{"formula": "Ni3P-type Ta3Ge", "case": "at 300 K", "xc": "DFT (r2SCAN)", "remark": "metallic, and in good metals electrons carry most of the heat; the lattice part leaves out scattering by electrons, so may be too high", "lattice thermal conductivity [W/(m K)]": 5.6, "isotopically pure lattice thermal conductivity [W/(m K)]": 5.6, "lattice thermal conductivity in 100 nm grains [W/(m K)]": 3.2, "lattice thermal diffusivity [mm²/s]": 2.5, "isochoric heat capacity [MJ/(m³ K)]": 2.28, "heat capacity weighted anharmonic linewidth percent of frequency": 0.70}
{"formula": "BaNb8O14", "sg": "Pbam", "case": "at 300 K", "xc": "DFT (r2SCAN)", "lattice thermal conductivity [W/(m K)]": 6.5, "isotopically pure lattice thermal conductivity [W/(m K)]": 6.6, "lattice thermal conductivity in 100 nm grains [W/(m K)]": 3.8, "lattice thermal diffusivity [mm²/s]": 2.5, "isochoric heat capacity [MJ/(m³ K)]": 2.59, "heat capacity weighted anharmonic linewidth percent of frequency": 1.3}
{"formula": "BaSrHfZrO6", "sg": "P21", "case": "at 300 K", "xc": "DFT (r2SCAN)", "lattice thermal conductivity (a) [W/(m K)]": 2.1, "lattice thermal conductivity (b) [W/(m K)]": 2.2, "lattice thermal conductivity (c) [W/(m K)]": 1.6}
{"formula": "CuMnSbS4", "sg": "Imma", "case": "at 600 K", "xc": "DFT (r2SCAN)", "remark": "metallic, and in good metals electrons carry most of the heat; the lattice part leaves out scattering by electrons, so may be too high", "lattice thermal conductivity (a) [W/(m K)]": 1.9, "lattice thermal conductivity (b) [W/(m K)]": 2.1, "lattice thermal conductivity (c) [W/(m K)]": 1.8}
{"formula": "NiNb2O6", "sg": "Pbcn", "case": "at 600 K", "xc": "r2SCAN+U", "lattice thermal conductivity (a) [W/(m K)]": 3.1, "lattice thermal conductivity (b) [W/(m K)]": 3.1, "lattice thermal conductivity (c) [W/(m K)]": 4.5}
{"formula": "LuMnO3", "sg": "Pnma", "case": "at 300 K", "xc": "r2SCAN+U", "lattice thermal conductivity [W/(m K)]": 4.4, "isotopically pure lattice thermal conductivity [W/(m K)]": 4.4, "lattice thermal conductivity in 100 nm grains [W/(m K)]": 3.4, "lattice thermal diffusivity [mm²/s]": 1.5, "isochoric heat capacity [MJ/(m³ K)]": 2.96, "heat capacity weighted anharmonic linewidth percent of frequency": 2.2}
{"formula": "CsGdSiS4", "sg": "P212121", "case": "at 600 K", "xc": "r2SCAN+rVV10", "lattice thermal conductivity [W/(m K)]": 0.56, "isotopically pure lattice thermal conductivity [W/(m K)]": 0.57, "lattice thermal conductivity in 100 nm grains [W/(m K)]": 0.51, "lattice thermal diffusivity [mm²/s]": 0.38, "isochoric heat capacity [MJ/(m³ K)]": 1.50, "heat capacity weighted anharmonic linewidth percent of frequency": 4.5}
{"formula": "tetragonal rutile tin dioxide", "case": "at 300 K", "experiment": "thermal conductivity 30.3 W/(m K) (ceramic, 311 K, 98% SnO2, bulk density 6.62 g/cm3)", "xc": "DFT (r2SCAN)", "lattice thermal conductivity [W/(m K)]": 46, "isotopically pure lattice thermal conductivity [W/(m K)]": 49, "lattice thermal conductivity in 100 nm grains [W/(m K)]": 24, "lattice thermal diffusivity [mm²/s]": 18, "isochoric heat capacity [MJ/(m³ K)]": 2.54, "heat capacity weighted anharmonic linewidth percent of frequency": 0.67}